Simulation summary

- zinc at the Σ5 (001) twist grain boundary in face-centered cubic rhodium, solute on the most highly compressed Rh site, 0.72 nm² of boundary per solute atom: r²SCAN (remark: this method missed its lab check) segregation energy ΔE_seg from a bulk Rh substitutional site (negative if bound) -0.08 eV